DFT results

crystal; system; functional; remark; quadrupole coupling C_Q of ⁷¹Ga [MHz]; field-gradient asymmetry η
amorphous In-Ga-Zn oxide (In:Ga:Zn = 1:4:1); "Ga atom (neighbours O at 1.93, 1.98, 2.00, 2.08 and 2.18 Å; H at 1.63 Å; nearest metal In at 3.12 Å; 1.63 Å from the defect) at interstitial H (charge -1; as H on metal; nearest metals Ga at 1.6 Å, Ga at 1.6 Å, Ga at 2.5 Å, Ga at 3.1 Å and Ga at 3.3 Å)"; HSE06 on r²SCAN geometries; "such values missed their lab check; a learned potential made the glass; usually not the lowest form at this charge; includes a lasting rearrangement of the glass"; -18.0; 0.62